DFT results

BaPtZn3 (Cmcm) | r²SCAN | Im ε_inter at ħω = 3 eV 6.7 | Im ε_inter at ħω = 5 eV 5.4
Ta3Nb2W4 (C2/m) | r²SCAN | Im ε_inter at ħω = 3 eV 19 | Im ε_inter at ħω = 5 eV 21
Pt4CuZn8 (Pmm2) | r²SCAN | Im ε_inter at ħω = 0.5 eV 99 | Im ε_inter at ħω = 0.75 eV 55 | Im ε_inter at ħω = 1 eV 37 | Im ε_inter at ħω = 1.25 eV 30 | Im ε_inter at ħω = 1.5 eV 22 | Im ε_inter at ħω = 2 eV 14
AgCa2Ga3Pt4 (P-4m2) | r²SCAN | Im ε_inter at ħω = 0.5 eV 78 | Im ε_inter at ħω = 0.75 eV 55 | Im ε_inter at ħω = 1 eV 37 | Im ε_inter at ħω = 1.25 eV 34 | Im ε_inter at ħω = 1.5 eV 24 | Im ε_inter at ħω = 2 eV 15
BaCu5Ga2 (Immm) | r²SCAN | Im ε_inter at ħω = 3 eV 7.2 | Im ε_inter at ħω = 5 eV 6.8
Ba2In3Mg4Sn (P-4m2) | r²SCAN | Im ε_inter at ħω = 3 eV 14 | Im ε_inter at ħω = 5 eV 3.5
V2Ru (Cmcm) | r²SCAN | Im ε_inter at ħω = 3 eV 33 | Im ε_inter at ħω = 5 eV 12
Sr2Pd4Sn3As (P-4m2) | r²SCAN | Im ε_inter at ħω = 3 eV 5.8 | Im ε_inter at ħω = 5 eV 6.9
Ir4Ni3Ru2 (C2/m) | r²SCAN | Im ε_inter at ħω = 3 eV 20 | Im ε_inter at ħω = 5 eV 6.4
B6Nb2Ta3 (Cmmm) | r²SCAN | Im ε_inter at ħω = 3 eV 14 | Im ε_inter at ħω = 5 eV 12
CuMg4O5 (I4/mmm) | r2SCAN+U | Im ε_inter at ħω = 3 eV 0.36 | Im ε_inter at ħω = 5 eV 0.75
Au2BaSn2 (P4/nmm) | r²SCAN | Im ε_inter at ħω = 0.5 eV 58 | Im ε_inter at ħω = 0.75 eV 27 | Im ε_inter at ħω = 1 eV 19 | Im ε_inter at ħω = 1.25 eV 20 | Im ε_inter at ħω = 1.5 eV 19 | Im ε_inter at ħω = 2 eV 14
Mg2SSb (R-3m) | r²SCAN | Im ε_inter at ħω = 0.5 eV 0.04 | Im ε_inter at ħω = 0.75 eV 0.13 | Im ε_inter at ħω = 1 eV 0.21 | Im ε_inter at ħω = 1.25 eV 3.0 | Im ε_inter at ħω = 1.5 eV 8.5 | Im ε_inter at ħω = 2 eV 4.2
Fe2InTa (Fm-3m) | r²SCAN | Im ε_inter at ħω = 0.5 eV 54 | Im ε_inter at ħω = 0.75 eV 40 | Im ε_inter at ħω = 1 eV 30 | Im ε_inter at ħω = 1.25 eV 27 | Im ε_inter at ħω = 1.5 eV 27 | Im ε_inter at ħω = 2 eV 17
Pt4Sb3Sr2Zn (P-4m2) | r²SCAN | Im ε_inter at ħω = 0.5 eV 48 | Im ε_inter at ħω = 0.75 eV 21 | Im ε_inter at ħω = 1 eV 17 | Im ε_inter at ħω = 1.25 eV 18 | Im ε_inter at ħω = 1.5 eV 19 | Im ε_inter at ħω = 2 eV 12
EuN7Si4Yb (P63mc) | r²SCAN | Im ε_inter at ħω = 3 eV 0.70 | Im ε_inter at ħω = 5 eV 2.6
Ti2TaGe2 (P4/mbm) | r²SCAN | Im ε_inter at ħω = 0.5 eV 53 | Im ε_inter at ħω = 0.75 eV 31 | Im ε_inter at ħω = 1 eV 35 | Im ε_inter at ħω = 1.25 eV 31 | Im ε_inter at ħω = 1.5 eV 26 | Im ε_inter at ħω = 2 eV 18
Cu10LaY (Pmmm) | r²SCAN | Im ε_inter at ħω = 0.5 eV 98 | Im ε_inter at ħω = 0.75 eV 62 | Im ε_inter at ħω = 1 eV 33 | Im ε_inter at ħω = 1.25 eV 20 | Im ε_inter at ħω = 1.5 eV 13 | Im ε_inter at ħω = 2 eV 8.7
CaGa8 (I4/mmm) | r²SCAN | Im ε_inter at ħω = 0.5 eV 163 | Im ε_inter at ħω = 0.75 eV 105 | Im ε_inter at ħω = 1 eV 81 | Im ε_inter at ħω = 1.25 eV 83 | Im ε_inter at ħω = 1.5 eV 75 | Im ε_inter at ħω = 2 eV 37
HfRh4SnZn2 (P4/mmm) | r²SCAN | Im ε_inter at ħω = 3 eV 15 | Im ε_inter at ħω = 5 eV 9.5
Ni2RhV (Pmmn) | r²SCAN | Im ε_inter at ħω = 3 eV 22 | Im ε_inter at ħω = 5 eV 7.2
Ba3S7Ta2 (Cmmm) | r2SCAN+rVV10 | Im ε_inter at ħω = 3 eV 8.5 | Im ε_inter at ħω = 5 eV 5.1
La3Mg (I4/mmm) | r²SCAN | Im ε_inter at ħω = 3 eV 7.5 | Im ε_inter at ħω = 5 eV 3.8
Sc2GaGe2 (Immm) | r²SCAN | Im ε_inter at ħω = 0.5 eV 48 | Im ε_inter at ħω = 0.75 eV 33 | Im ε_inter at ħω = 1 eV 27 | Im ε_inter at ħω = 1.25 eV 25 | Im ε_inter at ħω = 1.5 eV 22 | Im ε_inter at ħω = 2 eV 19
Pd2RuTe2 (Ibam) | r²SCAN | Im ε_inter at ħω = 3 eV 13 | Im ε_inter at ħω = 5 eV 6.7
AsBa2CuP (Cmc21) | r2SCAN+rVV10 | Im ε_inter at ħω = 0.5 eV 14 | Im ε_inter at ħω = 0.75 eV 3.0 | Im ε_inter at ħω = 1 eV 4.7 | Im ε_inter at ħω = 1.25 eV 5.2 | Im ε_inter at ħω = 1.5 eV 8.4 | Im ε_inter at ħω = 2 eV 6.9
LaNi4Pt (Cmmm) | r²SCAN | Im ε_inter at ħω = 0.5 eV 61 | Im ε_inter at ħω = 0.75 eV 41 | Im ε_inter at ħω = 1 eV 40 | Im ε_inter at ħω = 1.25 eV 36 | Im ε_inter at ħω = 1.5 eV 32 | Im ε_inter at ħω = 2 eV 23
shandite (Ni3Pb2S2) | r²SCAN | Im ε_inter at ħω = 3 eV 12 | Im ε_inter at ħω = 5 eV 7.3
Y6BiSb3Te2 (C2/m) | r2SCAN+rVV10 | Im ε_inter at ħω = 3 eV 9.8 | Im ε_inter at ħω = 5 eV 10
PdRhSe3 (R-3) | r²SCAN | Im ε_inter at ħω = 0.5 eV 50 | Im ε_inter at ħω = 0.75 eV 44 | Im ε_inter at ħω = 1 eV 34 | Im ε_inter at ħω = 1.25 eV 26 | Im ε_inter at ħω = 1.5 eV 23 | Im ε_inter at ħω = 2 eV 20
CaLaPdSn2 (C2/m) | r²SCAN | Im ε_inter at ħω = 0.5 eV 21 | Im ε_inter at ħω = 0.75 eV 18 | Im ε_inter at ħω = 1 eV 18 | Im ε_inter at ħω = 1.25 eV 17 | Im ε_inter at ħω = 1.5 eV 19 | Im ε_inter at ħω = 2 eV 17
Ag4Ga2Mg3 (C2/m) | r²SCAN | Im ε_inter at ħω = 0.5 eV 61 | Im ε_inter at ħω = 0.75 eV 54 | Im ε_inter at ħω = 1 eV 45 | Im ε_inter at ħω = 1.25 eV 35 | Im ε_inter at ħω = 1.5 eV 35 | Im ε_inter at ħω = 2 eV 27